With PET-OMAD-S+D3(BJ) (machine-learned potential), we obtain for monoclinic Cd3MgSeTe3 (Pm) a heat of formation of -0.44 eV atom⁻¹. Calculations on SnGePb6 (P-42m) with r2SCAN yield a heat of formation of 0.18 eV atom⁻¹. With r2SCAN, we obtain for trigonal intermetallic NiAuIn2 (P-3m1) a heat of formation of -0.22 eV atom⁻¹. Calculations on orthorhombic BaAg2AlSe4 (barium silver aluminum selenide) (I222) with PBEsol yield a heat of formation of -0.84 eV atom⁻¹. With PBEsol, we obtain for Y4Pt4GaSn (P4/m) a heat of formation of -1.08 eV atom⁻¹. Calculations on trigonal MgBe2P2 (magnesium beryllium phosphide) (P-3m1) with PBEsol yield a heat of formation of -0.50 eV atom⁻¹. With HSE06, we obtain for orthorhombic intermetallic Mg4La2AuAg (Amm2) (remark: doubtful: it includes the strain energy of another functional's geometry) a heat of formation of -0.40 eV atom⁻¹. With HSE06, we obtain for IrNiSi (F-43m) (remark: doubtful: it includes the strain energy of another functional's geometry) a heat of formation of -0.62 eV atom⁻¹.